Simulation summary

Task: estimate the LAK ΔSCF on r²SCAN geometries result for an In atom (neighbours O at 2.13, 2.13, 2.14 and 2.14 Å; H at 1.83 Å; nearest metal Zn at 3.16 Å; 1.83 Å from the defect) at interstitial H (charge -1; as H on metal; nearest metals In at 1.8 Å, Zn at 2.1 Å, In at 2.6 Å, Zn at 2.8 Å and In at 3.0 Å) in amorphous In-Ga-Zn oxide (In:Ga:Zn = 4:1:1) (remark: not checked against measurements; a learned potential made the glass; usually not the lowest form at this charge; without the cell's charged background, about 0.2 eV higher per unit of positive charge).
Answer: In 3d XPS binding energy shift vs. the mean over In atoms in the defect-free film -0.06 eV

Q: What does LAK ΔSCF on r²SCAN geometries give for an In atom (with a share of the trapped electrons; neighbours O at 2.12, 2.14, 2.25 and 2.32 Å; nearest metal Zn at 2.62 Å; 3.66 Å from the defect) at interstitial H (charge -1; as a hydroxyl; nearest metals Zn at 2.4 Å, In at 2.6 Å, Zn at 2.6 Å, In at 2.7 Å and Zn at 2.9 Å) in amorphous In-Ga-Zn oxide (In:Ga:Zn = 5:1:3) (remark: not checked against measurements; a learned potential made the glass; it may ionize in a larger cell; metals trap two of the electrons, and in HSE06 such forms are almost never as stable as charge +1; includes a lasting rearrangement of the glass; without the cell's charged background, about 0.2 eV higher per unit of positive charge)?
A: The In 3d XPS binding energy shift vs. the mean over In atoms in the defect-free film is -0.90 eV.

Q: What does PBEsol ΔSCF on r²SCAN geometries give for indium incorporated on the tin sublattice next to an interstitial hydrogen atom in rutile SnO2 (charge 0, atom: In with 6 O at 2.09 to 2.29 Å, part of the defect) (remark: such values missed their lab check, which had only other elements)?
A: The In 3d core-level binding energy shift relative to substitutional In on the Sn site in charge state -1 is 0.61 eV.

Q: What does LAK ΔSCF on r²SCAN geometries give for an In atom (neighbours O at 2.02, 2.16, 2.19, 2.21 and 2.25 Å; nearest metal Ga at 2.96 Å; 2.54 Å from the defect) at an O vacancy (charge +2; the missing O was bonded to 3 In and 1 Ga; nearest metals In at 2.1 Å, In at 2.5 Å, In at 2.5 Å, Ga at 2.8 Å and Ga at 3.7 Å) in amorphous In-Ga-Zn oxide (In:Ga:Zn = 3:2:1) (remark: not checked against measurements; a learned potential made the glass; without the cell's charged background, about 0.2 eV higher per unit of positive charge)?
A: The In 3d XPS binding energy shift vs. the mean over In atoms in the defect-free film is 0.21 eV.